DFT results

monoclinic Hf8Co4As3P in #8 | r2SCAN+rVV10 (remark: doubtful: it includes the strain energy of another functional's geometry) | ΔHf -0.82 eV/atom